DFT results

Compound & Symmetry & Case & Theory & Remark & Result \\
\hline
Ba$_{2}$LuPO$_{6}$ & Fm$\bar{3}$m, No. 225 & biaxially strained by +1.6% in the (001) plane & DFT (r2SCAN) & - & volumetric mass density 7.439 g cm⁻³; mean nearest-neighbor separation 2.019 Å; minimum first-shell coordination distance d$_{min}$ of Ba 2.831 Å; maximum first-shell bond length around barium 2.869 Å; perpendicular strain ε$_{⊥}$ along the (001) normal -1.159 % \\
As1 Nb1 Sb2 Ta2 & Amm2 & - & hybrid DFT (HSE06) & - & compression modulus 155 GPa \\
LuIr$_{2}$Al$_{3}$ & P6/mmm, No. 191 & - & DFT (r2SCAN) & - & ρλ product along [001] 8.299 10⁻¹⁶ Ω m² \\
GaAl2Bi3 & Pmn21 & - & DFT (PBEsol) & - & Voigt–Reuss–Hill shear modulus 20.67 GPa; VRH Young's modulus 53.39 GPa; Poisson's ratio (Voigt–Reuss–Hill average) 0.291; longitudinal sound velocity v$_{l}$ (polycrystalline) 3.287 km s⁻¹; transverse elastic wave velocity in the polycrystal 1.783 km s⁻¹; θ$_{D}$^el 186.7 K \\
CeZrPd$_{2}$Sb$_{2}$ & P$\bar{3}$m1, No. 164 & - & DFT (PBEsol) & not the ground state & compression modulus 102 GPa \\
Ta10VMo & I4/mmm & - & DFT (PBEsol) & - & density of electronic states g(E) within roughly 0.4 eV on either side of the Fermi level 1.261 states/eV per atom; Voigt–Reuss–Hill shear modulus 68.72 GPa; VRH Young's modulus 185.9 GPa; largest normal-mode wavenumber at the simulation cell's Brillouin-zone center 223.5 cm⁻¹; Ta$_{5}$V–Ta$_{5}$Mo mixing energy (P4/mmm endmembers as reference) 0.081 meV atom⁻¹; Poisson's ratio (Voigt–Reuss–Hill average) 0.352 \\
PdNiGe & P4/nmm, No. 129 & - & MS-PBEl & - & E$_{f}$ -0.5 eV/atom \\
Pt2SSe & P-4m2 & - & SG4 & - & minimum optical phonon frequency ω$_{min}$ at the Γ point (imaginary modes negative) 96.94 cm⁻¹ \\